Task: estimate the RPBE + dilute-defect thermodynamics result for orthorhombic Al6Re in #63 (0.2 at.% excess Re) (remark: the same calculation in r2SCAN missed its lab check on diffusion in compounds; a lower path may exist).
Answer: effective activation energy for Re interstitial-mediated diffusion along the a axis at 300 °C (formation + migration) 2.31 eV